First-principles data

Formula; Space group; Method; Remark; Calculated energy gap [eV]; experimental value
cubic cadmium(II) selenide; F-43m; DFT (PBEsol); -; 0.48; band gap 1.7 eV (zincblende, 300 K)
Zn4SeS3; R3m; HSE06 hybrid DFT; -; 2.64; -
KCuSe; P63/mmc; HSEsol; -; 1.33; -
Sn7SbO16; Immm; r²SCANh; -; 0.00; -
Rb24Pb7MnF48; P-1; HSE06 hybrid DFT; -; 1.41; -
HoCoGa3Ge; I4mm; DFT (PBEsol); 4f levels left out; 0.00; -
Ag8Cd4TiSi3Te8Se8; C2; r²SCAN+rVV10; -; 0.79; -
dolomite-type SrSn(BO3)2; -; G0W0 with spin-orbit coupling; -; 6.93; -
Cd8Sn4Ge4BiP15; P1; r²SCANh; -; 1.25; -
Sr2CdZnS4; I-42m; r2SCAN meta-GGA; -; 2.03; -
Cu2ZnGeTeSe3; P1; HSE06 hybrid DFT; -; 0.97; -
Tl2TeS4; P2_1/c; r²SCAN+rVV10; -; 0.90; -
Sr7CdMn4Sb4O24; P1; HSE06 hybrid DFT; -; 2.29; -
ScTiSe4; P2/m; optB86b-vdW; -; 0.00; -
zinc blende aluminium arsenide; -; DD-RSH-CAM with spin-orbit coupling; -; 2.15; band gap 2.16 eV (298 K)
Sr4Bi2O; I4mm; G0W0 with spin-orbit coupling; -; 1.42; -
Na2In2SiS6; Cc; HSE06 hybrid DFT; -; 3.46; band gap 3.27 eV (monoclinic)
Cd2TeSe; I-42d; HSE06 hybrid DFT; -; 1.46; -
Y2TiSnO7; Imma; r²SCANh; -; 4.34; -
Ag8CdZn15B8O32; I-4; r²SCANh; -; 1.80; -
La5In3; I4/mcm; r²SCAN+rVV10; -; 0.00; -
Ba3SrCa2W2O12; P1; DD-r²SCANH with spin-orbit coupling; -; 5.37; -
V5Al2; C2/m; r2SCAN meta-GGA; -; 0.00; -
pseudocubic Si3P4; P-43m; HSE06 hybrid DFT; -; 0.98; -